DFT results

rev-vdW-DF2//r²SCAN+rVV10 predicts that the ligand transfer F* + SiCl2(CH3)2 → Cl* + SiFCl(CH3)2, which hands Cl to a top Al atom (originally bonded to 5 F) on α-AlF3 (11-20) (surface unit cell of 1.39 nm²) (remark: r2SCAN+rVV10 missed its lab check on barriers; a more strongly bound state lies off this path) has a highest overall barrier between any state and a later state, with the desorption step counted of 0.80 eV. HSE06-D3(BJ)//r²SCAN+rVV10 with a ωB97M-V cluster correction predicts that the reaction O-H* + O-Pd(acac)* → (O)2Pd* + Hacac (later ligand exchange; following O-H* + Pd(acac)2 → O-Pd(acac)* + Hacac; the grafted Pd is bonded to one O and one OH of the surface) on amorphous SiO2 with 4.1 OH per nm² (1.45 nm² cell) (remark: r2SCAN+rVV10 missed its lab check on barriers; may be largely strain; one patch of a glass that a learned potential made; the path ends above the lowest product, and the step's own rise may be far lower) has an overall barrier height including desorption, max(Ej − Ei) over all states i and later states j of 3.59 eV. BEEF-vdW on rescaled rev-vdW-DF2 geometries gives outdiffusion of atomic hydrogen at the aluminum/ruthenium-terminated RuAl(110) surface (H overlayer of areal density 10.5 nm⁻² (8 atoms per cell), most weakly held atom rising from its optimal site 2.15 to 4.3 Å beneath the surface to its optimal site no more than 2.15 Å beneath it, remainder left adsorbed) (remark: not checked against measurements) a ZPE-uncorrected overall barrier of 0.19 eV. RPBE//r²SCAN+rVV10 gives the ligand transfer F* + TiCl4 → Cl* + TiFCl3, which hands Cl to a top Hf atom (originally bonded to 6 F; already with 1 Cl in place of as many F) on HfF4 (100) surface (surface unit cell of 1.52 nm²) (remark: r2SCAN+rVV10 missed its lab check on barriers; a lower path may exist; a more strongly bound state lies off this path; the barrier may be largely the molecule's release from another site) a highest overall barrier between any state and a later state, with the desorption step counted of 1.95 eV. RPBE on rescaled rev-vdW-DF2 geometries gives F out-diffusion at the Mo(100) surface (1.3 F/nm², most stable site at 2.15–4.3 Å depth → most stable site at depth ≤ 2.15 Å) (remark: not checked against measurements) a ZPE-uncorrected overall barrier of 0.29 eV. RPBE on rescaled rev-vdW-DF2 geometries gives H in-diffusion at Ni/Si-terminated NiSi(010) (axis convention b < a < c, the least-bound H of an adlayer with θ(H) = 10.4 nm⁻² (6 per cell), other H atoms remaining on the surface, hop from the preferred adsorption site to the preferred site 0–2.15 Å deep) (remark: not checked against measurements) a ZPE-uncorrected overall barrier of 1.05 eV. r²SCAN+rVV10 on rescaled rev-vdW-DF2 geometries gives outdiffusion of atomic fluorine at the silicon/titanium-terminated Ti5Si3(0001) surface (F overlayer of areal density 10.4 nm⁻² (5 atoms per cell), most weakly held atom rising from its optimal site 2.15 to 4.3 Å beneath the surface to its optimal site no more than 2.15 Å beneath it, remainder left adsorbed) (remark: not checked against measurements; the slab may have a lower magnetic state) a ZPE-uncorrected overall barrier of 1.09 eV. RPBE on rescaled rev-vdW-DF2 geometries predicts that inward diffusion of B at the Si-terminated ZrSi2(021) surface (axes c < a < b, 1.6 B atoms/nm², from its most stable site on the surface to that up to 2.58 Å deep) (remark: not checked against measurements; the saddle leads to a state with a displaced host atom) has a ZPE-uncorrected overall barrier of 1.30 eV. rev-vdW-DF2//r²SCAN+rVV10 predicts that the reaction O-H* + As(NMe2)3 → O-As(NMe2)2* + HNMe2 (first ligand exchange) on hydroxylated α-Al2O3(0001) surface bearing 15.3 bridging OH per nm² (1.37 nm² surface cell) (remark: r2SCAN+rVV10 missed its lab check on barriers; includes a rearrangement after desorption) has an overall barrier height including desorption, max(Ej − Ei) over all states i and later states j of 1.04 eV. RPBE//r²SCAN+rVV10 gives the ligand transfer F* + BCl3 → Cl* + BFCl2, which hands Cl to a top Li atom (originally bonded to 5 F) on LiF (100) surface (surface unit cell of 1.18 nm²) (remark: r2SCAN+rVV10 missed its lab check on barriers; a lower path may exist; a more strongly bound state lies off this path; the saddle may be that of another motion) a highest overall barrier between any state and a later state, with the desorption step counted of 0.42 eV. BEEF-vdW on rescaled rev-vdW-DF2 geometries predicts that H penetration into Al-terminated θ-CuAl2(001) (H areal density 1.4 nm⁻², from the energetically preferred site in the top 2.15 Å to that 2.15–5 Å below the surface) (remark: not checked against measurements) has a ZPE-uncorrected overall barrier of 0.25 eV. rev-vdW-DF2//r²SCAN+rVV10 predicts that the reaction O-H* + ZrCp(NMe2)3 → O-Zr(C5H5)(NMe2)2* + HNMe2 (first ligand exchange) on hydroxylated hexagonal La2O3(0001), with 10.0 OH per nm² (1.20 nm² cell) (remark: r2SCAN+rVV10 missed its lab check on barriers; the path ends above the lowest product, and the step's own rise may be far lower) has an energetic span δE, max(Ej − Ei) with state j after state i, desorption included of 0.44 eV. r²SCAN+rVV10 gives the ligand transfer F* + SiHCl(CH3)2 → H* + SiFCl(CH3)2, which hands H to a top Mg atom (originally bonded to 5 F) on MgF2 (110) surface (surface unit cell of 1.58 nm²) (remark: this method missed its lab check on barriers; a lower path may exist; the barrier may be largely the molecule's release from another site; the ligand ends on another atom) a highest overall barrier between any state and a later state, with the desorption step counted of 1.97 eV. rev-vdW-DF2//r²SCAN+rVV10 predicts that the ligand transfer F* + HI → I* + HF, which hands I to a top La atom (originally bonded to 9 F) on LaF3 (0001) surface (surface unit cell of 1.33 nm²) (remark: r2SCAN+rVV10 missed its lab check on barriers; a higher saddle may lie on the way; a lower path may exist; a more strongly bound state lies off this path; other bonds change too; the saddle may be that of another motion) has a highest overall barrier between any state and a later state, with the desorption step counted of 0.46 eV. rev-vdW-DF2//r²SCAN+rVV10 gives the ligand transfer F* + Hacac → acac* + HF, which hands acac to a top Ga atom (originally bonded to 5 F) on amorphous GaF3 (a-GaF3) (surface unit cell of 1.39 nm²) (remark: r2SCAN+rVV10 missed its lab check on barriers; a lower path may exist; one site of one small amorphous model; other bonds change too; the product has a lower form) a highest overall barrier between any state and a later state, with the desorption step counted of 1.47 eV. rev-vdW-DF2 predicts that outward migration of B at the δ-Ni2Si(100) surface with Ni termination (with b < a < c, B loading of 1.9 atoms/nm², from the most stable site in the first 2.15 Å beneath the surface out to the most stable surface site) (remark: not checked against measurements) has a ZPE-uncorrected overall barrier of 1.23 eV, a ZPE correction to the activation energy of 0.01 eV and a rate prefactor ν at 300 °C of 4.6e+12 s⁻¹. r²SCAN+rVV10 on rescaled rev-vdW-DF2 geometries predicts that P diffusion away from the bulk at the Si-terminated TaSi2(10-12) surface (1.0 at./nm² of P, subsurface-to-surface migration between the most stable sites, starting depth up to 2.15 Å) (remark: not checked against measurements; a host atom moved far off its site; metastable, as a structure with a displaced host atom lies over 1 eV lower) has a ZPE-uncorrected overall barrier of 0.36 eV. RPBE//r²SCAN+rVV10 gives the reaction O-H* + (O)2Hf(NMe2)2* → (O)3Hf(NMe2)* + HNMe2 (later ligand exchange; following O-H* + Hf(NMe2)4 → O-Hf(NMe2)3* + HNMe2 and then O-H* + O-Hf(NMe2)3* → (O)2Hf(NMe2)2* + HNMe2; the grafted Hf is bonded to four O of the surface) on hydroxylated monoclinic HfO2(-111) with 2.3×10¹⁴ cm⁻² terminal and 2.3×10¹⁴ cm⁻² bridging OH groups (surface cell area 1.31 nm²) (remark: r2SCAN+rVV10 missed its lab check on barriers; may be largely strain; the path ends above the lowest product, and the step's own rise may be far lower) an energetic span δE, max(Ej − Ei) with state j after state i, desorption included of 1.29 eV. RPBE on rescaled rev-vdW-DF2 geometries gives B penetration into Nb(110) (B areal density 1.6 nm⁻², from the energetically preferred site in the top 2.15 Å to that 2.15–4.3 Å below the surface) (remark: not checked against measurements) a ZPE-uncorrected overall barrier of 1.35 eV. HSE06-D3(BJ)//r²SCAN+rVV10 gives the ligand transfer F* + TaCl5 → Cl* + TaFCl4, which hands Cl to a top Zn atom (originally bonded to 4 F and 1 O) on fluorinated hexagonal wurtzite (P6_3mc) ZnO(10-10) with 11.9 F/nm² (surface unit cell of 1.34 nm²) (remark: r2SCAN+rVV10 missed its lab check on barriers; a higher saddle may lie on the way; a lower path may exist; a more strongly bound state lies off this path; the surface is metastable, as it has a lower form) a highest overall barrier between any state and a later state, with the desorption step counted of 1.17 eV. rev-vdW-DF2 predicts that outward diffusion of P at the Si-terminated tetragonal MoSi2(112) surface (1.2 P atoms/nm², from its most stable site up to 2.15 Å deep to that on the surface) (remark: not checked against measurements; a host atom moved far off its site; metastable, as a structure with a displaced host atom lies over 1 eV lower; the saddle leads to a state with a displaced host atom) has a ZPE-uncorrected overall barrier of 0.08 eV and a ZPE correction to the activation energy of -0.03 eV. RPBE on rescaled rev-vdW-DF2 geometries predicts that inward transport of atomic hydrogen at the NiAl (100) facet terminated by aluminum (10.6 at./nm² of adsorbed H (7 per simulation cell), weakest-bound atom migrating from the shallower (≤ 2.15 Å) to the deeper (2.15–4.3 Å) subsurface region, most stable site in each, others as surface spectators) (remark: not checked against measurements) has a ZPE-uncorrected overall barrier of 0.80 eV. rev-vdW-DF2//r²SCAN+rVV10 predicts that the ligand transfer F* + SiCl4 → Cl* + SiFCl3, which hands Cl to a top Zr atom (originally bonded to 5 F and 3 O; already with 1 Cl in place of as many F) on fluorinated m-ZrO2(-111) with 18.0 F/nm² (surface unit cell of 1.33 nm²) (remark: r2SCAN+rVV10 missed its lab check on barriers; a higher saddle may lie on the way; the product has a lower form; the starting surface has a lower form; the surface is metastable, as it has a lower form) has a highest overall barrier between any state and a later state, with the desorption step counted of 1.45 eV. BEEF-vdW on rescaled rev-vdW-DF2 geometries gives outward diffusion of N at the Si/Ti-terminated TiSi(210) surface (axes b < c < a, 1.0 N atoms/nm², from its most stable site up to 2.15 Å deep to that on the surface) (remark: not checked against measurements; a lower route may have been missed) a ZPE-uncorrected overall barrier of 0.69 eV.